With rSCAN, we obtain for a two-dimensional crystal of V2CO2 a work function Φ of 6.81 eV.
With DFT-r2SCAN, we obtain for hexagonal MnMoN2 (space group P-6m2, #187) (+2% biaxial strain in the (11-20) plane) a theoretical band gap of 0.00 eV.